First-principles data

compound; symmetry; system; functional; remark; M_tot per cell [μB]; highest spin moment of any atom [μB]
MgPb3Sn2S6; P3m1; Cl substituting for S (site 6 of 6), 1 in 18; DFT-PBEsol; doubtful: the moment doesn't fit the electron count, so bands are partly filled on this k-mesh; 0.618; 0.023
GeHfO3; R3m; Al_Ge defect, sublattice concentration 1/7; MS-B86bl; -; 1; 0.230